DFT results

HSE06 hybrid DFT gives Cu4AlInS6 (Cm) (+2% uniaxial strain along [001]) a calculated band gap of 0.00 eV.

HSE06 hybrid DFT predicts that RuW (Pmma) has a calculated band gap of 0.00 eV. When RuW (phase not stated) is measured, the band gap is 0 eV (a metal, no gap).

HSE06 hybrid DFT gives TaAsP (P2/c) (+0.8% uniaxial strain along [010]) a calculated band gap of 0.00 eV.

HSEsol gives BiScO$_3$ (Cc) (under 2.5 GPa) a calculated band gap of 3.65 eV.

HSE06 hybrid DFT gives AlNi$_2$ (I4/mmm) a calculated band gap of 0.00 eV.

RS-DDH predicts that ordered Ba$_{0.5}$Sr$_{0.5}$PbS$_2$ (P2/m) (at the lattice parameters of BaSrPb$_2$Se$_4$) has a calculated band gap of 2.52 eV.

TASK gives BaPtO3 (P6322) a calculated band gap of 2.66 eV.

DFT (PBEsol) predicts that KFeO6I (P312) (at 5 GPa) (remark: doubtful: the gap is so narrow that the bands may be crossed or inverted) has a calculated band gap of 0.09 eV.

WC gives ordered Ba$_2$Al$_{0.5}$In$_{0.5}$SnBi (Pm) a calculated band gap of 0.00 eV.

DD-PBE0 gives CrCuO$_2$ (P6$_3$/mmc) (all spins aligned parallel) a calculated band gap of 2.50 eV. In the lab, CrCuO2 (R-3m) shows a band gap of 3.2 eV.

DFT (PBEsol) gives ordered Ge$_{0.5}$Si$_{3.5}$C (R3m) a calculated band gap of 0.00 eV.

r2SCAN+D3(BJ) predicts that AlAgF6 (R-3) has a calculated band gap of 0.00 eV.